The (100) surface of SrZn₃ in C2/m (6.1 Å thick film) was studied in r²SCAN, where its N(E) within ~0.4 eV of E_F equals 0.576 states/eV per atom.
Al substituting for In in Nb3In in Pm-3n (1 in 8) was studied in HISS, where its N(E) within ~0.4 eV of E_F equals 0.992 states/eV per atom.
Ti replacing vanadium (Ti_{V}) (15-fold site) in hexagonal V₅Si₃ (substituted fraction x = 1/20) was studied in r2SCAN+rVV10 (remark: doubtful), where its N(E) within ~0.4 eV of E_F equals 0.695 states/eV per atom.
Within PBEsol, Ba₂MgAg₃Sn₄ in P-4m2 is found to have a N(E) within ~0.4 eV of E_F of 0.417 states/eV per atom.
Within r2SCAN+SOC, Ca substituting for Y in LaY2Ir7Cu2 in C2/m (1 in 6) is found to have a N(E) within ~0.4 eV of E_F of 0.693 states/eV per atom.
CaScGa in P4/nmm was studied in r²SCAN (remark: doubtful: the average over energy may be far from the value at the Fermi level itself, and can even change the other way), where its N(E) within ~0.4 eV of E_F equals 0.543 states/eV per atom.
Within HSE06, Co replacing Ni (Co_{Ni}) in Ti₂Ni₂Zn₃ in R-3m (substituted fraction x = 1/8) is found to have a N(E) within ~0.4 eV of E_F of 0.362 states/eV per atom.
Within PBEsol, neutral antisite Ag on the Cr sublattice (Ag_{Cr}) in Cr₄AgZnS₈ in I-4m2 (28-atom supercell) is found to have a N(E) within ~0.4 eV of E_F of 0.428 states/eV per atom, a spin polarization near E_F of 58.98 %, a net spin magnetic moment per cell of 17.47 μ_B and a largest atomic spin magnetic moment of 2.631 μ_B.